Sc₂FePt₃Si₄ (P4̄m2, No. 115) was studied in DFT (r2SCAN) (remark: metallic, and in good metals electrons carry most of the heat), where its B/G equals 3.42, its longitudinal wave velocity equals 4.93 km/s, its shear-wave speed cs equals 2.26 km/s, its vm equals 2.55 km/s, its Debye temp. equals 303 K and its minimal lattice thermal conductivity (k_min) equals 0.84 W/m·K.
Sc4SiSe2 (Cmcm) was studied in DFT (r2SCAN) (remark: metallic, and in good metals electrons carry most of the heat), where its B/G equals 2.09, its longitudinal wave velocity equals 5.76 km/s, its shear-wave speed cs equals 3.11 km/s, its vm equals 3.48 km/s, its Debye temp. equals 375 K and its minimal lattice thermal conductivity (k_min) equals 0.87 W/m·K.
Within DFT (r2SCAN), RuGe₂ (C2/m, No. 12) is found to have a B/G of 1.54, a longitudinal wave velocity of 5.81 km/s, a shear-wave speed cs of 3.42 km/s, a vm of 3.79 km/s, a Debye temp. of 452 K and a minimal lattice thermal conductivity (k_min) of 1.1 W/m·K.
N2O3 (P212121) was studied in r²SCAN+rVV10, where its B/G equals 2.20, its longitudinal wave velocity equals 2.95 km/s, its shear-wave speed cs equals 1.57 km/s, its vm equals 1.75 km/s, its Debye temp. equals 221 K and its minimal lattice thermal conductivity (k_min) equals 0.61 W/m·K.
h-ZrRuAs was studied in DFT (r2SCAN) (remark: metallic, and in good metals electrons carry most of the heat), where its B/G equals 2.31, its longitudinal wave velocity equals 5.94 km/s, its shear-wave speed cs equals 3.11 km/s, its vm equals 3.48 km/s, its Debye temp. equals 407 K and its minimal lattice thermal conductivity (k_min) equals 1.0 W/m·K.
Within r²SCAN+rVV10, BiAuF₈ (P2₁/m, No. 11) is found to have a B/G of 2.60, a longitudinal wave velocity of 2.99 km/s, a shear-wave speed cs of 1.51 km/s, a vm of 1.69 km/s, a Debye temp. of 209 K and a minimal lattice thermal conductivity (k_min) of 0.58 W/m·K.
Hg3AsSe4I (P63mc) was studied in r²SCAN+rVV10, where its B/G equals 1.99, its longitudinal wave velocity equals 2.54 km/s, its shear-wave speed cs equals 1.39 km/s, its vm equals 1.55 km/s, its Debye temp. equals 151 K and its minimal lattice thermal conductivity (k_min) equals 0.31 W/m·K.
Cu5ZnIn2 (P4/mmm) was studied in DFT (r2SCAN) (remark: metallic, and in good metals electrons carry most of the heat), where its B/G equals 4.88, its longitudinal wave velocity equals 4.16 km/s, its shear-wave speed cs equals 1.67 km/s, its vm equals 1.89 km/s, its Debye temp. equals 233 K and its minimal lattice thermal conductivity (k_min) equals 0.71 W/m·K.
Within r²SCAN+rVV10, C₁₂H₈FN₃ (P1̄, No. 2) is found to have a B/G of 2.05, a longitudinal wave velocity of 3.77 km/s, a shear-wave speed cs of 2.05 km/s, a vm of 2.29 km/s, a Debye temp. of 323 K and a minimal lattice thermal conductivity (k_min) of 0.98 W/m·K.
Mg₂NbRh₃ (P3̄m1, No. 164) was studied in DFT (r2SCAN) (remark: metallic, and in good metals electrons carry most of the heat), where its B/G equals 2.08, its longitudinal wave velocity equals 5.80 km/s, its shear-wave speed cs equals 3.14 km/s, its vm equals 3.50 km/s, its Debye temp. equals 422 K and its minimal lattice thermal conductivity (k_min) equals 1.1 W/m·K.
HfNbGe (I4/mmm, No. 139) was studied in DFT (r2SCAN) (remark: metallic, and in good metals electrons carry most of the heat), where its B/G equals 2.28, its longitudinal wave velocity equals 4.88 km/s, its shear-wave speed cs equals 2.57 km/s, its vm equals 2.87 km/s, its Debye temp. equals 325 K and its minimal lattice thermal conductivity (k_min) equals 0.80 W/m·K.
MgAgAl (Pnma) was studied in DFT (r2SCAN) (remark: metallic, and in good metals electrons carry most of the heat), where its B/G equals 2.73, its longitudinal wave velocity equals 4.64 km/s, its shear-wave speed cs equals 2.30 km/s, its vm equals 2.59 km/s, its Debye temp. equals 292 K and its minimal lattice thermal conductivity (k_min) equals 0.74 W/m·K.
SrCuGaF₆ (C2, No. 5) was studied in DFT (r2SCAN), where its B/G equals 3.43, its longitudinal wave velocity equals 4.33 km/s, its shear-wave speed cs equals 1.98 km/s, its vm equals 2.23 km/s, its Debye temp. equals 274 K and its minimal lattice thermal conductivity (k_min) equals 0.78 W/m·K.
Sc₃CoZn₂ (P4/mmm, No. 123) was studied in DFT (r2SCAN) (remark: metallic, and in good metals electrons carry most of the heat), where its B/G equals 1.67, its longitudinal wave velocity equals 5.52 km/s, its shear-wave speed cs equals 3.19 km/s, its vm equals 3.54 km/s, its Debye temp. equals 406 K and its minimal lattice thermal conductivity (k_min) equals 0.98 W/m·K.
Within DFT (r2SCAN), MnIr6Ga5 (Immm) (remark: metallic, and in good metals electrons carry most of the heat) is found to have a B/G of 2.59, a longitudinal wave velocity of 4.87 km/s, a shear-wave speed cs of 2.46 km/s, a vm of 2.75 km/s, a Debye temp. of 342 K and a minimal lattice thermal conductivity (k_min) of 0.94 W/m·K.
C₁₀H₁₀Cl₂N₂ (P1̄, No. 2) was studied in r²SCAN+rVV10, where its B/G equals 2.16, its longitudinal wave velocity equals 3.47 km/s, its shear-wave speed cs equals 1.86 km/s, its vm equals 2.08 km/s, its Debye temp. equals 281 K and its minimal lattice thermal conductivity (k_min) equals 0.83 W/m·K.